At the DFT-r2SCAN level, an In atom (bonded to 5 O; 2.31 Å from the defect) at an O vacancy holding one H (charge -1; as H on metal; the missing O was bonded to 1 In, 1 Ga and 1 Zn; nearest metals Ga at 1.8 Å, Zn at 2.1 Å, In at 2.3 Å, Zn at 2.9 Å and Zn at 3.2 Å) in a-InGaZnO₄ at a low density of 5.24 g/cm³ (remark: such values missed their lab check, which had only other elements; a learned potential made the glass; it may ionize in a larger cell; metals trap two of the electrons, and in HSE06 such forms are almost never as stable as charge +1) shows a quadrupole coupling C_Q of ¹¹⁵In of 104 MHz and a field-gradient asymmetry η of 0.60.
According to DD-r2SCAN, the Be_{Si} defect in alpha-quartz silicon dioxide (net spin 1 μB at charge +1 and 0 μB at charge 0) (remark: the same atoms are lower as another defect; the spin is unsure; such barriers missed their lab check, and real ones can be far lower) has a Marcus capture barrier (hole capture at charge 0) of 0.06 eV.
At the r2SCAN+rVV10//rev-vdW-DF2 level, the reaction Al(CH3)2(Cp)* → Al(CH3)(Cp)* + CH3* on Al/Ni-terminated NiAl(110) (remark: the same calculation in rev-vdW-DF2 missed its lab check) shows an activation barrier from the adsorbed reactant of 0.63 eV and an energy of the transition state relative to the gas-phase reactant of -1.01 eV.
According to ωB97M-V//ωB97X-D3(BJ), gaseous LaF2 (name: lanthanum difluoride) (remark: not checked against measurements; the ion may have a lower form) has an adiabatic electron affinity of 0.91 eV and an anion vertical detachment energy of 1.02 eV.
According to r2SCAN+rVV10, the etch step (*Si)2(*SiH)SnF + HF(g) + H2O(g) → (*Si)2SnF2 + *SiH2 + H2O(g) (HF breaking the Sn-Si dimer bond, with H2O as the proton's relay; Sn in place of the reacting Si atom) on Si(100)-(2×1), with one H on each dimer atom (1.18 nm² cell) (remark: this method missed its lab check on barriers) has an activation barrier (from the adsorbed state) of 1.32 eV, a transition-state energy (relative to the separated reactants) of 0.20 eV and a reverse barrier (from the adsorbed products) of 1.22 eV.
According to HSE06 (relaxed in HSE06), a substitutional fluorine impurity (F_O) in amorphous In-Ga-Zn-O of composition In:Ga:Zn = 3:2:1 (at an O site originally bonded to Ga at 1.84 Å, In at 2.08 Å, In at 2.11 Å) (remark: a learned potential made the glass; not checked against measurements; one site in one model; includes a lasting rearrangement of the glass) has a transition level below conduction band (+1/-1) of -0.98 eV.
At the r2SCAN+rVV10 level, the reaction In* + F* + Zn(C2H5)2(g) → In(C2H5)* + ZnF(C2H5)(g) at a top In atom (originally bonded to 3 O and 3 F) on bixbyite-structure In₂O₃(111) fluorinated to 3.4 F per nm² (1.78 nm² cell) (remark: not checked against measurements; a state may be metastable) shows a reaction energy of the ligand's uptake of 0.77 eV.
At the DFT-HSE06 level, the Cu_{Zn} defect in wurtzite zinc(II) oxide in P6₃mc (charge +1, spin 1, about C1 symmetry, nucleus: Zn with 4 O at 1.95 to 2.04 Å, 3.21 Å from the atom with the most spin) shows a quadrupole coupling eQVzz/h of ⁶⁷Zn of 12.1 MHz, a field-gradient asymmetry η of 0.17, a net spin on the atom (in its Voronoi cell) of 0.005 electrons, a net s spin on the atom (in its PAW sphere) of -0.002 electrons and a net d spin on the atom (in its PAW sphere) of 0.008 electrons.
At the transition-state theory on rev-vdW-DF2//r2SCAN+rVV10 (no better than guessing on published processes) level, the initial uptake of trimethylaluminium with no inhibitor on bare Cu(111) surface relative to amorphous HfO₂ with 6.7 OH nm⁻² (precursor at 10 Pa) (remark: this method missed its lab check on sticking probabilities; first steps on ideal surfaces, not a film's selectivity; one patch of a glass that a learned potential made; the limits are for a further step that takes 1 s or no time; this approach missed its lab check on selectivity; uptake on Cu(111) may be too high) shows a lower limit of log10 of the uptake rate on Cu(111) over that on HfO2 (150 °C) of -7.6, a lower limit of log10 of the uptake rate on Cu(111) over that on HfO2 (250 °C) of -7.1, a lower limit of log10 of the uptake rate on Cu(111) over that on HfO2 (350 °C) of -6.6, a upper limit of log10 of the uptake rate on Cu(111) over that on HfO2 (150 °C) of 0.0, a upper limit of log10 of the uptake rate on Cu(111) over that on HfO2 (250 °C) of -0.1 and a upper limit of log10 of the uptake rate on Cu(111) over that on HfO2 (350 °C) of -0.5.
At the PBE0-D3(BJ) on r2SCAN+rVV10 geometries level, the reaction Si-N + H2 → Si-H + H-N of one molecule with one Si-N bond in hydrogenated amorphous silicon carbonitride (SiCN:H) with 39% H (modelled as Si36N22C28H54) (at one 1.75 Å bond picked for a low transition state, with the attacked Si bonded to 2 N and 2 C, and the leaving N to 1 H and 2 Si at angles of 108° and 115° to the bond) (remark: not checked against measurements; the glass is a bond-switching model) shows an energy of the molecule beside the bond before it reacts (relative to the free gas and the empty glass) of -0.13 eV.
At the r2SCAN+rVV10 level, wurtzite Al₀.₇₅Sc₀.₂₅N containing 4.17 at.% lutetium relative to total cations (stress-free, one quasi-random Al34Sc12Lu2N48 cell, uniform polarization reversal through the layered hexagonal structure) shows a volume per cation site (at the transition state) of 21.81 Å³, a c/a ratio (at the transition state) of 1.282 and a calculated band gap (at the transition state) of 2.17 eV.
According to optB88-vdW on rev-vdW-DF2 geometries, an ordered monolayer of the thiol C10H5F17S (R-SH → RS* + H*, R = 1H,1H,2H,2H-perfluorodecyl, H* on a surface anion) on bare m-HfO₂(001) surface (1.9 molecules per nm², 1 per cell) (remark: this kind of calculation missed its lab check; such changes were mostly too negative) has a change in work function on coating (the step in the vacuum level, with no band bending) of -0.29 eV.
According to PBE0-D3(BJ) on r2SCAN+rVV10 geometries, one HF molecule in SiO₂ (amorphous, Si:OH = 6:1, model formula Si₃₆O₇₅H₆) (at one cell's lowest site, centred 2.51 Å from the nearest atom of the undisturbed glass, closest contact H to O 1.81 Å) (remark: not checked against measurements; the glass is a bond-switching model) has a solution energy (from the free gas, negative if bound) of -0.47 eV.
According to PBEsol (partly with r2SCAN force constants) + T-matrix and Boltzmann transport, V_In in zinc-blende indium(III) arsenide in F4̄3m (charge -3, no free-carrier scattering) (remark: the same calculation in r2SCAN missed its lab check on dopants that give free carriers; the defect's scattering is probably a little low; from a small supercell, whose images affect the defect strongly; the host's gap nearly or wholly closes in this functional; a lower structure may have been missed; this charge state may not be the stable one) has a threshold defect concentration (lowering the lattice thermal conductivity at 300 K by 10%) of 2.4e+18 cm⁻³ and a threshold defect concentration (lowering the lattice thermal conductivity at 300 K by 50%) of 3.7e+19 cm⁻³.
According to r2SCAN+rVV10//rev-vdW-DF2, the reaction Ru(Me-amd)(CO)* → Ru(CO)* + Me-amd* on Ru/Si-terminated CsCl-type RuSi(110) (Me-amd: N,N'-dimethylacetamidinate) (remark: this method puts whole depositions too far uphill) has a reaction energy (each species adsorbed separately) of 0.72 eV.
According to RPBE ΔSCF on r2SCAN+rVV10 geometries, an S atom (in F3S; bonded to 3 F, and to Rh of the surface) of reacted SF6 (split into F3S (on Rh) and 3 × F (on Rh)) on clean Rh(111) surface (coverage 1.01 per nm²) (remark: not checked against measurements; other products may be lower) has a core-level S 2p3/2 binding-energy shift (relative to S bonded to 6 F in gaseous SF6, after adding the adsorbate-free surface's work function) of -7.19 eV.